{"compound": "tetragonal intermetallic SrRh2Sn2", "space_group": "I4/mmm, tetragonal", "system": "same cell size and shape as SrAg2Sn2", "method": "rev-vdW-DF2", "N(E) within ~0.2 eV of E_F [states/eV per atom]": 0.769}